Computed values

Formula; Case; Method; Remark; Result
bare Ge(100), with buckled dimers (p(2×2)); "surface Ge atom (bonded to 3 Ge, and to Cl of the adsorbate; 0.6 Å below the adsorbate-free surface's top heavy atom; one of 3 alike) beside reacted GeCl4 (split into Cl2Ge (on Ge) and 2 × Cl (on Ge)), coverage 0.78 per nm²"; HSE06 ΔSCF on r2SCAN+rVV10 geometries; "its lab check passed, but had no case like this; a 3p hole stands in for the 3d one; other products may be lower"; "core-level Ge 3d5/2 binding energy (from the vacuum level of the adsorbate-free surface, calibrated to one measured line) 34.41 eV; core-level Ge 3d5/2 binding-energy shift (relative to the substrate's own line) 0.59 eV"
[GeCl(OH)(H2O)2] dissolved in water; seesaw geometry, singlet state; B3LYP-D4/C-PCM with no outer waters; -; "bond length from Ge to Cl 2.332 Å; bond length from Ge to hydroxide 1.861 Å; shortest bond length from Ge to water 2.485 Å; longest bond length from Ge to water 2.494 Å"